Mo(CO)6 adsorbed on a full inhibitor layer of bis(dimethylamino)dimethylsilane (bound by SiMe2(NMe2)2 → SiC4H12N* + C2H6N*; 1.3 per nm²), less one molecule per cell, on clean (110) facet of W (1.48 nm² cell) was studied in rev-vdW-DF2//r2SCAN+rVV10 (remark: not checked against measurements; the adsorbed molecule has taken so much charge that it has all but reacted), where its adsorption energy for molecular (undissociated) adsorption, negative if favorable equals -4.55 eV. Within rev-vdW-DF2//r2SCAN+rVV10, tetrakis(tert-butoxo)hafnium adsorbed on a full inhibitor layer of (dimethylamino)trimethylsilane (bound by SiMe3(NMe2) + H* → SiC3H9* + C2H7N; 2.8 per nm²), less one molecule per cell, on amorphous SiO2 surface with an OH density of 4.1 nm⁻² (1.45 nm² cell) (remark: not checked against measurements; one patch of a glass that a learned potential made; the slab has a lower form) is found to have an adsorption energy for molecular (undissociated) adsorption, negative if favorable of -0.82 eV. Within optB88-vdW//r2SCAN+rVV10, MoCl5 adsorbed on a full inhibitor layer of trimethoxy(propyl)silane (bound by Si(nPr)(OMe)3 + H* → SiC5H13O2* + CH4O; 2.0 per nm²) on amorphous TiO2 with 4.1 OH per nm² (1.46 nm² cell) (remark: not checked against measurements; one patch of a glass that a learned potential made) is found to have an adsorption energy for molecular (undissociated) adsorption, negative if favorable of -0.97 eV. Within ωB97M-V//r2SCAN+rVV10, bis(cyclopentadienyl)dimethylhafnium adsorbed on a full inhibitor layer of acetic acid (bound by AcOH + NH2* → C2H3O2* + NH3; 4.3 per nm²), less one molecule per cell, on NH2/NH-terminated amorphous Si3N4 (4.3 NH2/nm², 4.3 NH/nm²) (1.16 nm² cell) (remark: not checked against measurements; one patch of a glass that a learned potential made; the slab has a lower form) is found to have an adsorption energy for molecular (undissociated) adsorption, negative if favorable of -1.06 eV. Tricarbonyl(trimethylenemethane)ruthenium adsorbed on a full inhibitor layer of trimethoxy(propyl)silane (bound by Si(nPr)(OMe)3 → SiC6H15O3* + ½ H2; 1.9 per nm²), less one molecule per cell, on clean (0001) facet of Ru (1.57 nm² cell) was studied in r2SCAN+rVV10 (remark: not checked against measurements), where its adsorption energy for molecular (undissociated) adsorption, negative if favorable equals -1.09 eV. Within optB88-vdW//r2SCAN+rVV10, bis(ethylbenzene)molybdenum adsorbed on a full inhibitor layer of 3-hexyne (bound by hexyne → C6H9* + ½ H2; 2.8 per nm²), less one molecule per cell, on bare TiN(100) slab (1.78 nm² cell) (remark: not checked against measurements; a structure isn't fully relaxed) is found to have an adsorption energy for molecular (undissociated) adsorption, negative if favorable of -1.22 eV. H2O adsorbed on a full inhibitor layer of (diethylamino)trimethylsilane (bound by SiMe3(NEt2) + H* → SiC3H9* + C4H11N; 2.5 per nm²) on amorphous HfO2 surface with an OH density of 6.7 nm⁻² (1.19 nm² cell) was studied in ωB97M-V//r2SCAN+rVV10 (remark: r2SCAN+rVV10 missed its lab check on layers' densities and losses; one patch of a glass that a learned potential made), where its adsorption energy for molecular (undissociated) adsorption, negative if favorable equals -0.75 eV. Trimethylindium adsorbed on a full inhibitor layer of butanethiol (bound by BuSH → C4H9S* + ½ H2; 5.9 per nm²) on clean (110) facet of Mo (1.54 nm² cell) was studied in rev-vdW-DF2//r2SCAN+rVV10 (remark: not checked against measurements), where its adsorption energy for molecular (undissociated) adsorption, negative if favorable equals -0.37 eV. 3-hexyne adsorbed on amorphous Al2O3 surface with an OH density of 7.2 nm⁻² (1.11 nm² cell) was studied in rev-vdW-DF2//r2SCAN+rVV10 (remark: not checked against measurements; includes a surface proton's move; one patch of a glass that a learned potential made; the slab has a lower form), where its adsorption energy for molecular (undissociated) adsorption, negative if favorable equals -0.70 eV. Within HSE06-D3(BJ)//r2SCAN+rVV10, tricarbonyl(trimethylenemethane)ruthenium adsorbed on a full inhibitor layer of (dimethylamino)trimethylsilane (bound by SiMe3(NMe2) + H* → SiC3H9* + C2H7N; 2.8 per nm²), less one molecule per cell, on OH-covered Cu2O(100) (5.6 bridging OH per nm²), a model for native Cu oxide (1.43 nm² cell) (remark: not checked against measurements) is found to have an adsorption energy for molecular (undissociated) adsorption, negative if favorable of -0.82 eV. Within RPBE//r2SCAN+rVV10, pivalic acid adsorbed on bare Cu(111) (0.88 nm² cell) (remark: not checked against measurements) is found to have an adsorption energy for molecular (undissociated) adsorption, negative if favorable of 0.27 eV.